DFT results

Compound	Space group	Case	Method	Result	lab value
AcCu3	R-3m	-	r2SCAN+rVV10	density 8.85 g/cm³; energy above competing phases 25 meV/atom; cohesive energy 4.17 eV/atom; states at Fermi level 0.59 per eV per atom	-
Y2Bi4O8Te	P4_2/mcm	-	r2SCAN+rVV10	density 6.83 g/cm³; energy above competing phases 58 meV/atom; cohesive energy 4.99 eV/atom	-
Sc2GeSe4	Fd-3m	spin-unpolarized	r2SCAN+rVV10	density 4.46 g/cm³; cohesive energy 4.71 eV/atom	-
Sn5Sb6	R-3m	-	DFT-PBEsol	density 6.99 g/cm³; energy above competing phases -3 meV/atom; states at Fermi level 0.44 per eV per atom	-
K4TeSe	P4/mmm	-	r2SCAN+rVV10	density 2.47 g/cm³; energy above competing phases 8 meV/atom; cohesive energy 2.72 eV/atom	-
AgCrSe2 (silver chromium diselenide)	R3m	-	DFT-r2SCAN	density 6.23 g/cm³; energy above competing phases -9 meV/atom; cohesive energy 3.43 eV/atom	-
CsSc6Fe2Os2Te2	P4/mmm	-	DFT-r2SCAN	density 6.10 g/cm³; energy above competing phases 56 meV/atom; cohesive energy 4.86 eV/atom; states at Fermi level 0.37 per eV per atom	-
GaSiTe	R-3m	-	r2SCAN+rVV10	density 4.69 g/cm³; energy above competing phases 25 meV/atom; cohesive energy 3.70 eV/atom	-
Hf9N8Te8	Pmm2	-	DFT-r2SCAN	density 8.03 g/cm³; energy above competing phases 64 meV/atom; cohesive energy 5.92 eV/atom; states at Fermi level 0.18 per eV per atom	-
BiSb3Te6	R-3m	-	r2SCAN+rVV10	density 6.66 g/cm³; energy above competing phases -4 meV/atom; cohesive energy 2.76 eV/atom	-
BaNiO2	P3121	-	r2SCAN+U	density 5.69 g/cm³; energy above competing phases 52 meV/atom	-
Tm3Pt3Ga8	Immm	-	DFT-r2SCAN	density 11.09 g/cm³; states at Fermi level 0.208 per eV per atom	-
Rb2Nb7O18	P-3m1	-	DFT-r2SCAN	density 4.43 g/cm³; cohesive energy 6.47 eV/atom; states at Fermi level 0.176 per eV per atom	-
Fe4Ni18AlB6	Imm2	-	DFT-r2SCAN	density 8.07 g/cm³; energy above competing phases 42 meV/atom; cohesive energy 5.18 eV/atom; states at Fermi level 0.67 per eV per atom	-
NaNbO3 (sodium metaniobate)	Fd-3m	-	DFT-r2SCAN	density 3.86 g/cm³; energy above competing phases 118 meV/atom; cohesive energy 5.83 eV/atom	NaNbO3 (natroniobite): density 4.4 g/cm³ (natural mineral)
MgHfO3 (magnesium hafnate)	P6_3/mmc	-	DFT-r2SCAN	density 7.36 g/cm³; cohesive energy 6.61 eV/atom	-